DFT results

Calculations on the wolframite-type NiMoO4 (010) surface (slab: large) with the study of adsorption in HSE06+D4 (starting from r2SCAN+rVV10's structures) yield a ΔE_ads(CO) at the HSE06-D4 level of -0.60 eV.
With DFT (r2SCAN), we obtain for the Bi2MgO6 (110) surface [P42/mnm] (on: anion) a CH3 adsorption energy at an anion site of -1.55 eV.
Calculations on the MgFeIr2 (311) surface [Fm-3m] with DFT (r2SCAN) yield an electron work function of 3.88 eV.
With r2SCAN+rVV10, we obtain for Rb2MgSiS4 [I-42m] a mean surface energy of the equilibrium morphology of 0.38 J/m^2, an area fraction of the dominant facet family in the Wulff shape of 57 %, an equilibrium crystal shape (ECS) flatness of 1, an elongation of the Wulff shape of 2.08, a Wulff shape sphericity Ψ of 0.86 and a formation energy of a 5-nanometer particle of -1.285 eV/atom.
With r2SCAN+rVV10, we obtain for Sn5Te6 [R-3m] an E_form of -0.27 eV/atom.
Calculations on Li2SrSiO4 [Ama2] with hybrid DFT (HSE06) yield a theoretical band gap E_g of 6.27 eV.
With DFT (r2SCAN), we obtain for RuIr3Zn12 [P-6m2] an elastic shear modulus of 50 GPa and an elastic modulus of 135 GPa.
Calculations on Hg9O2F14 [P-3] with an optimally tuned hybrid (PBE-based) yield a tuned short-range Hartree–Fock exchange fraction of 17.4 % and a position variance ⟨r²⟩ − ⟨r⟩² of the tuning Wannier function of 1.25 Å².
With DFT (r2SCAN), we obtain for Sc2AuAl3 [P4332] (spin-unpolarized) a mean atomic volume of 17.8 Å^3/atom.
With DFT (r2SCAN), we obtain for Mg6AlO8 [Fm-3m] a compression modulus of 150 GPa.
Calculations on In2V2O7 [Fd-3m] with hybrid DFT (HSE06) yield a theoretical minimum direct band gap of 2.64 eV, a calculated density of 6.24 g cm⁻³ and an energy above the convex hull of competing phases of 91 meV per atom.
Calculations on SrLaNiTaO6 [Pc] with r2SCAN+U yield an E_form of -3.11 eV/atom.
With r2SCAN+rVV10, we obtain for the TlInSeS (10-14) surface [R3m] a surface energy of 0.38 J/m^2.
Calculations on CuHg2AlSe4 [I-4] with HSE06+D3 yield a theoretical band gap E_g of 0.99 eV.
Calculations on Rh3GaTe [P4/nmm] with DFT (r2SCAN) yield an E_form of -0.39 eV/atom.
Calculations on UB6O12 [P-1] with DFT (r2SCAN) yield a mean atomic volume of 12.5 Å^3/atom.